Computed values

crystal & space group & functional & remark & energy relative to the composition-weighted average of AgRh$_{3}$Pt$_{5}$ and AgRh$_{3}$Ni$_{5}$ in their Fmm2 forms [meV atom⁻¹] \\
\hline
monoclinic Ag-Rh-Ni-Pt compound AgRh$_{3}$Ni$_{3}$Pt$_{2}$ & Cm, monoclinic & MS-B86bl & doubtful: it includes the strain energy of another functional's geometry & -24.57 \\